DFT results

Bi6TiO8(PO4)2 (space group C2, monoclinic)
functional: DFT-r2SCAN
hole mass (at 14° from the normal to the ab plane): 3.3 m_e
hole mass (along b): 5.9 m_e
hole mass (at 14° from a): 16 m_e

Pt4Sn12Bi (space group Im-3, cubic), Sn-119 Mossbauer data
functional: DFT-r2SCAN
isomer shift against CaSnO3 or SnO2 (Sn): 2.33 mm/s
quadrupole splitting (Sn): -1.38 mm/s
field gradient Vzz (Sn): 14.6 ×10²¹ V/m²
field gradient's asymmetry (Sn): 0.95